Calculated properties

Zn4Y3Si4 (space group Immm)
functional: r2SCAN
volume: 18.0 Å³ per atom

Ga29Mn6 (space group P-1), (01-1) face
functional: RPBE
adsorption energy of N by RPBE: -0.40 eV

Au9Si2O11N (space group P1)
functional: r2SCAN
shear modulus: 12 GPa
Young's modulus: 33 GPa

Ni4Mn (space group I4/m)
functional: PBEsol
density: 9.11 g/cm³
energy above competing phases: 31 meV/atom
states at Fermi level: 1.58 per eV per atom